low-density a-InGaZnO4 model with ρ = 5.24 g·cm⁻³, O atom (bonded to 2 In and 1 Zn; to 2 In, 1 Ga and 1 Zn without the defect; 3.57 Å from the defect) at interstitial H (charge +1; as a hydroxyl; nearest metals Ga at 2.4 Å, Zn at 2.4 Å, In at 3.1 Å, Ga at 3.3 Å and Ga at 3.3 Å) by r2SCAN (remark: not checked against measurements; a learned potential made the glass; without the cell's charged background, about 0.2 eV higher per unit of positive charge; with the core hole its sign may differ) → initial-state O 1s core-level binding energy shift relative to the O average in the defect-free film -0.62 eV, initial-state contribution to the O 1s binding energy shift, referenced to the same atom with no defect present -0.09 eV